{"formula": "hydrogen interstitial defect in a-In-Ga-O, In/Ga = 2/1", "case": "180-atom sample no. 2", "xc": "HSE06 (relaxed in HSE06)", "remark": "a learned potential made the glass; the activation energy is too high, to judge by measurements", "Em (long-range, from the deepest site), q = +1 [eV]": 1.22}
{"formula": "interstitial H in amorphous InGaZnO4 of low density (4.75 g/cm³)", "case": "168-atom sample no. 3", "xc": "HSE06 (relaxed in HSE06)", "remark": "a learned potential made the glass; the activation energy is too high, to judge by measurements", "Em (long-range, from the deepest site), q = +1 [eV]": 1.70}
{"formula": "H_i defect in amorphous In-Ga-Zn oxide, cation ratio In:Ga:Zn = 1:3:6", "case": "154-atom sample no. 4", "xc": "HSE06", "remark": "a learned potential made the glass; the activation energy is too high, to judge by measurements", "Em (long-range, from the deepest site), q = +1 [eV]": 1.15}
{"formula": "H_i defect in amorphous In-Ga-Zn oxide, cation ratio In:Ga:Zn = 10:1:1", "case": "177-atom sample no. 6", "xc": "r2SCAN", "remark": "a learned potential made the glass; the activation energy is too high, to judge by measurements", "Em (long-range, from the deepest site), q = +1 [eV]": 1.35}
{"formula": "oxygen vacancy in amorphous indium–gallium–zinc oxide (In:Ga:Zn atomic ratio 1:2:1)", "case": "171-atom sample no. 1", "xc": "DD-PBE0", "remark": "a learned potential made the glass; not checked against measurements", "Em (long-range, from the deepest site), q = +2 [eV]": 1.56}
{"formula": "interstitial H in amorphous In-Ga-Zn oxide (In:Ga:Zn = 4:1:1)", "case": "174-atom sample no. 3", "xc": "HISS", "remark": "a learned potential made the glass; the activation energy is too high, to judge by measurements", "Em (long-range, from the deepest site), q = +1 [eV]": 1.47}
{"formula": "hydrogen interstitial defect in a-In-Ga-O, In/Ga = 3/1", "case": "180-atom sample no. 1", "xc": "HSE06 (relaxed in HSE06)", "remark": "a learned potential made the glass; the activation energy is too high, to judge by measurements", "Em (long-range, from the deepest site), q = +1 [eV]": 1.33}
{"formula": "H_i defect in amorphous In-Ga-Zn oxide, cation ratio In:Ga:Zn = 1:4:1", "case": "174-atom sample no. 4", "xc": "HSE06", "remark": "a learned potential made the glass; the activation energy is too high, to judge by measurements", "Em (long-range, from the deepest site), q = +1 [eV]": 1.60}
{"formula": "interstitial H in amorphous In-Ga-Zn oxide (In:Ga:Zn = 4:2:3)", "case": "mean over samples", "xc": "HSE06 (relaxed in HSE06)", "remark": "a learned potential made the glass; the activation energy is too high, to judge by measurements", "Em (long-range, from the deepest site), q = +1 [eV]": 1.50}
{"formula": "oxygen vacancy in amorphous indium–gallium–zinc oxide (In:Ga:Zn atomic ratio 3:2:1)", "case": "174-atom sample no. 7", "xc": "HSE06 (relaxed in HSE06)", "remark": "a learned potential made the glass; not checked against measurements", "Em (long-range, from the deepest site), q = +2 [eV]": 1.14}
{"formula": "hydrogen interstitial defect in a-In-Zn-O, In/Zn = 1/2", "case": "156-atom sample no. 7", "xc": "r2SCAN", "remark": "a learned potential made the glass; the activation energy is too high, to judge by measurements; a lower path may be missing", "Em (long-range, from the deepest site), q = +1 [eV]": 1.31}
{"formula": "hydrogen interstitial defect in a-Ga-Zn-O, Ga/Zn = 1/5", "case": "150-atom sample no. 1", "xc": "HSE06 (relaxed in HSE06)", "remark": "a learned potential made the glass; the activation energy is too high, to judge by measurements", "Em (long-range, from the deepest site), q = +1 [eV]": 1.44}